DFT results

Within PBE+D3(BJ), an atomically thin sheet of InTe (#194) (2 layers) is found to have an avg. NN distance rNN of 2.824 Å, a thickness between the outermost atoms of 14.39 Å and an average layer spacing d_avg of 8.793 Å.
Within SevenNet-l3i5+D3(BJ) (machine-learned potential), the ferroelectric orthorhombic HfO2(100) surface (10.5 Å film) is found to have a γ_surf of 1.56 J/m^2.